First-principles data

Q: What does scalar-relativistic PBE0 give for an isolated pair of neutral O and Pd atoms (lowest electronic state found, relative to the separate atoms) (remark: not checked against measurements)?
A: The interaction energy (0.2 Å apart) is 6995.2 eV, the interaction energy (0.25 Å apart) is 4348.3 eV, the interaction energy (0.3 Å apart) is 2831.7 eV, the interaction energy (0.35 Å apart) is 1931.1 eV, the interaction energy (0.4 Å apart) is 1372.5 eV and the interaction energy (0.45 Å apart) is 1003.9 eV.

Q: What does HSE06 on r2SCAN geometries give for an O atom (bonded to 1 In, 1 Ga and 1 Zn; to 2 In, 1 Ga and 1 Zn without the defect; 2.43 Å from the defect) at an O vacancy holding one H (charge -1; as H on metal; the missing O was bonded to 1 In, 1 Ga and 2 Zn; nearest metals In at 1.7 Å, In at 2.1 Å, Zn at 2.2 Å, Ga at 2.7 Å and Zn at 3.2 Å) in amorphous In-Ga-Zn oxide (In:Ga:Zn = 1:1:2) (remark: such values missed their lab check; a learned potential made the glass; metals trap two of the electrons, and in HSE06 such forms are almost never as stable as charge +1; includes a lasting rearrangement of the glass)?
A: The quadrupole coupling C_Q of ¹⁷O is 4.58 MHz.

Task: estimate the r2SCAN-D4//PBE0-D3(BJ) result for the gas-phase reaction Ir(EtCp)(CO)2 + NH3 → Ir(NH2)(CO)2 + EtCpH (remark: not checked against measurements; the saddle lies below the separated products; the barrier from the reactants' complex may be much higher).
Answer: activation enthalpy at 298 K (one step, from separated reactants) 89.9 kJ/mol

Task: estimate the ωB97M-V without VV10//ωB97X-D3(BJ) result for gaseous GeH3(OH) (name: hydroxygermane).
Answer: dipole moment 1.52 D

Task: estimate the RPBE result for Zn at the Σ9 (221)[1-10] symmetric tilt boundary in face-centred cubic Cu (solute coverage of 1.3 nm⁻²) (remark: the same calculation in r2SCAN missed its lab check).
Answer: segregation energy from its most stable site in bulk Cu (negative if bound) (most stable site) -0.05 eV

Q: What does HSE06 on r2SCAN geometries give for an In atom (bonded to 5 O; to 6 O without the defect; 3.14 Å from the defect) at interstitial H (charge -1; as a hydroxyl; nearest metals In at 2.4 Å, In at 2.6 Å, In at 2.6 Å, In at 2.9 Å and In at 3.0 Å) in amorphous ternary oxide containing indium and zinc in a mole ratio of 5 to 1 (remark: such values missed their lab check, which had only other elements; a learned potential made the glass; it may ionize in a larger cell; metals trap two of the electrons, and in HSE06 such forms are almost never as stable as charge +1; includes a lasting rearrangement of the glass)?
A: The quadrupole coupling C_Q of ¹¹⁵In is 317 MHz.

Q: What does HSE06 give for a Ti atom occupying a Ta lattice site in anosovite-type tantalum(V) nitride (Wyckoff 4c, CN = 6 (N), d_avg = 2.08 Å, μ_i = μ_i(elemental phase)) (remark: a hybrid suits this metal reservoir poorly; not checked against measurements)?
A: The formation energy with Fermi level in mid gap is 0.39 eV, the most stable charge with Fermi level in mid gap is -1 e, the formation energy with Fermi level at valence band top (charge +3) is -2.43 eV and the formation energy with Fermi level at valence band top (charge -1) is 1.53 eV.

Task: estimate the HSE06 result for an Os atom occupying a Zr lattice site in baddeleyite (zirconia) (M_tot = 0 μ_B at q = -2, M_tot = 1 μ_B at q = -3, metastable state at q = -2) (remark: a lower electronic state was found; one charge is never the lowest (negative U); such barriers missed their lab check, and real ones can be far lower).
Answer: classical capture barrier from the configuration-coordinate curves (electron capture at charge -2) 0.13 eV and Marcus capture barrier (electron capture at charge -2) 0.16 eV

Q: What does ωB97M-V//ωB97X-D3(BJ) give for the electron-attachment-induced fragmentation of vapor-phase RhOI2 into RhI2⁻ and neutral O (remark: not checked against measurements; unsure, as CCSD(T) disagrees)?
A: The thermochemical threshold energy at 0 K is -0.42 eV.

Q: What does transition-state theory with Eckart tunneling on ωB97M-V//ωB97X-D3(BJ) give for the vapor-phase oxidative addition (OA) step RhH(CO)3 + H2 → RhH3(CO)3 (remark: this method missed its lab check on rates; a lower saddle may exist; overstated, as the saddle lies below the reactants; may be far slower at low pressure)?
A: The log10 of the reaction probability per collision (100 °C, high-pressure limit) is -3.9, the log10 of the reaction probability per collision (200 °C, high-pressure limit) is -3.8, the log10 of the reaction probability per collision (300 °C, high-pressure limit) is -3.8 and the log10 of the reaction probability per collision (400 °C, high-pressure limit) is -3.7.

Q: What does r2SCAN molecular dynamics give for one impact of a neutral 50 eV Ar atom on clean Si(100) surface with the p(2×2) buckled-dimer reconstruction (incident along the normal, aimed at a point 0.1 Å from the middle of the widest gap between the top atoms, on a line that passes 2.00 Å from Si 1.4 Å below the top and 0.10 Å from Si 2.7 Å below the top, slab at 0 K, depths below the host's highest atom, negative above it) (remark: one trajectory, not a mean)?
A: The kinetic energy of the slab (at 651.4 fs) is 2.11 eV.

Task: estimate the B2GP-PLYP-D3(BJ)//ωB97X-D3(BJ) result for the gas-phase ion-pair formation e⁻ + Si(CH2tBu)Cl3 → Si(CH2tBu)Cl2⁺ + Cl⁻ + e⁻ (remark: not checked against measurements).
Answer: thermochemical threshold energy at 0 K 8.01 eV

Task: estimate the PBEsol result for Be migration by the vacancy mechanism in wurtzite AlN (P63mc) (path: the lowest for long-range travel within one plane, on Al's site, paired with a vacancy of Al, charge -4) (remark: the pair may not be bound; a rival form or path lies close; not checked against measurements).
Answer: lowest principal value of the saddle's elastic dipole less the ground state's orientation average (positive if it expands the crystal) -10.6 eV, middle principal value of the saddle's elastic dipole less the ground state's orientation average (positive if it expands the crystal) 4.3 eV and highest principal value of the saddle's elastic dipole less the ground state's orientation average (positive if it expands the crystal) 4.9 eV

Q: What does r2SCAN + a Boltzmann size-effect model give for IrLi (P-6m2, no. 187) (single-crystalline, (10-10) top surface, I ∥ [-12-10], specularity parameter p = 0 at all surfaces) (remark: not checked against measurements; its bulk resistivity comes from a calculation that missed its lab check)?
A: The thin-film resistivity at 295 K (5 nm thick) is 11.0 μΩ cm, the thin-film resistivity at 295 K (10 nm thick) is 8.98 μΩ cm and the thin-film resistivity at 295 K (20 nm thick) is 7.71 μΩ cm.

Q: What does r²SCAN give for a native O interstitial in zinc oxide (q = +1, point group C1)?
A: The bond length O-O (at the defect) is 1.360 Å and the net spin moment is 1 μB.

Q: What does RPBE//rev-vdW-DF2 give for CHCHCHCHC adsorbed on Ru/Si-terminated CsCl-type RuSi(110) (remark: the same calculation in rev-vdW-DF2 missed its lab check; the surface itself rearranges)?
A: The formation energy (against CH4(g) and H2(g)) is 7.54 eV.